Computed values

compound; symmetry; method; result
LaNi4Ag; F-43m; DFT-PBEsol; "ν_VRH 0.334; longitudinal sound velocity vl (polycrystalline) 4.773 km s⁻¹; polycrystalline shear wave velocity 2.384 km s⁻¹; θD from elastic constants 327.6 K"
cubic NbInF₃; Pm3̄m; MACE-MPA-0 (machine-learned potential); ν_VRH 0.388